First-principles data

Task: estimate the r2SCAN meta-GGA result for W3SiP2 [Amm2].
Answer: net magnetic moment 0.0 μB per atom